formula	symmetry	method	result
Na<sub>4</sub>AuSn	Fmmm	r²SCAN	states at Fermi level with spin-orbit coupling 0.37 per eV per atom
In3Sb	Pmmm	r2SCAN+rVV10	states at Fermi level with spin-orbit coupling 0.39 per eV per atom
Co<sub>3</sub>Ir	Pnma	r²SCAN	states at Fermi level with spin-orbit coupling 0.75 per eV per atom; cohesive energy with spin-orbit coupling 5.06 eV/atom
Pd<sub>2</sub>Cu<sub>3</sub>Au<sub>3</sub>	Immm	r²SCAN	states at Fermi level with spin-orbit coupling 0.40 per eV per atom